Compound	Space group	Method	Result	measured
orthorhombic Ni$_{3}$PtZn$_{4}$	Pmmm	r²SCAN	shear modulus 69.1 GPa; Young's modulus 183 GPa; Poisson ratio 0.33; density 10.7 g/cm³; hydrostatic bulk modulus 175 GPa; universal anisotropy index 1.7	-
orthorhombic Y$_{3}$Ir$_{6}$P$_{5}$	Pmmn	r²SCAN	nearest neighbours (Ir–P) 2.29 Å; nearest neighbours (Y–P) 2.93 Å	-
orthorhombic vanadium(III) oxyfluoride	Pnma	r²SCAN+U	energy above hull 31 meV/atom; density 4.81 g/cm³	VOF (rutile, P42/mnm): density = 4.46 g/cm³ (directly observed density)
triclinic ferric arsenate	P$\bar{1}$	r²SCAN+U shifted to the HSE06 gap	refractive index at long wavelengths 1.83; electronic permittivity 3.33; refractive index at 589 nm 1.87; birefringence at long wavelengths 0.038; birefringence at 589 nm 0.045; Abbe number 23	-
trigonal Ba$_{3}$Fe$_{2}$MoO$_{9}$	P$\bar{3}$m1	r²SCAN+U	energy above hull 0.0 meV/atom; density 6.41 g/cm³	-
cubic Sr$_{2}$TmReO$_{6}$	Fm$\bar{3}$m	r²SCAN	interband ε2 (0.5 eV) 1.1; interband ε2 (0.75 eV) 0.26; interband ε2 (1 eV) 0.08; interband ε2 (1.25 eV) 0.01; interband ε2 (1.5 eV) 0.00; interband ε2 (2 eV) 0.00	-
tetragonal oxygen	P4$_{2}$/mnm	r²SCAN+rVV10	nearest neighbours (O–O) 1.20 Å	-
tetragonal LaSnGe$_{2}$	P4/mmm	r²SCAN	mean Bader basin volume (La) 21.4 Å³; mean Bader basin volume (Sn) 25.9 Å³; mean Bader basin volume (Ge) 23.9 Å³	-
orthorhombic PbCo(SeO$_{3}$)$_{2}$	Pna2$_{1}$	HSE	calculated least direct gap 4.06 eV; calculated band gap with spin-orbit coupling 3.63 eV	-
orthorhombic YMg$_{14}$Sb	Amm2	r²SCAN	energy of formation -0.07 eV/atom	-
trigonal CoPtAsO$_{6}$	P$\bar{3}$1c	r²SCAN+U	electrons per atom (filled shells, Co 3d) 7.1; band centre from the Fermi level (filled shells, Co 3d) -3.09 eV; electrons per atom (filled shells, Pt 5d) 7.5; band centre from the Fermi level (filled shells, Pt 5d) -4.21 eV; electrons per atom (filled shells, As 4s) 0.7; band centre from the Fermi level (filled shells, As 4s) -9.88 eV	-
monoclinic Sr$_{2}$Pt$_{6}$SnSi	C2/m	r²SCAN	permittivity at 633 nm (ε1) -0.97; permittivity at 633 nm (ε2) 19	-
tetragonal La$_{8}$Si$_{5}$Bi	I$\bar{4}$	r²SCAN	absorption of a small sphere in water (400 to 700 nm) 14 μm²/μm³; absorption of a small sphere in water (700 to 1350 nm) 5.7 μm²/μm³	-
cubic Fe$_{2}$RhGa	F$\bar{4}$3m	r²SCAN	electrons per atom (filled shells, Ga 4p) 2.6; band centre from the Fermi level (filled shells, Ga 4p) -3.93 eV	-
K2CaZr(C2O4)4·8H2O	I-4	r²SCAN+rVV10	distance to the next valence band 0.00 eV	-
MnHf4(PO4)6	R-3	r²SCAN+U	mean electron mass 17.00 m_e	-
tetragonal Ga$_{2}$Al	P4/mmm	r²SCAN	interband ε2 (0.5 eV) 57; interband ε2 (0.75 eV) 52; interband ε2 (1 eV) 39; interband ε2 (1.25 eV) 46; interband ε2 (1.5 eV) 29; interband ε2 (2 eV) 17	-
Sr3SeS2	Immm	r²SCAN+rVV10	volume 28.3 Å³/atom	-
monoclinic TaNbO$_{2}$N$_{2}$	C2/m	HSE	calculated band gap 3.05 eV	-
rhombohedral La$_{2}$Rh$_{3}$Ge	R$\bar{3}$m	r²SCAN	electrons per atom (filled shells, Ge 4s) 1.3; band centre from the Fermi level (filled shells, Ge 4s) -9.48 eV; electrons per atom (filled shells, Ge 4p) 2.8; band centre from the Fermi level (filled shells, Ge 4p) -3.49 eV	-
triclinic C$_{17}$H$_{13}$Cl$_{2}$NO$_{4}$	P$\bar{1}$	r²SCAN+rVV10	volume 10.3 Å³/atom	-
Ba2Ag5Ga4	C2/m	r²SCAN	field gradient Vzz (Ba) 4.28 ×10²¹ V/m²; field gradient's asymmetry (Ba) 0.90; quadrupole coupling size (Ba) 24.4 MHz; highest NQR line (Ba) 13.8 MHz	-
triclinic C$_{12}$H$_{14}$N$_{2}$O$_{2}$	P$\bar{1}$	r²SCAN+rVV10	electron mass (at 13° from c) 6.0 m_e; electron mass (at 21° from [01−1]) 21 m_e; electron mass (at 7° from the normal to the bc plane) 49 m_e	-
cubic TiFePtGa	F$\bar{4}$3m	r²SCAN	sizes of spin moments (with spin-orbit coupling, Fe) 2.20 μB	-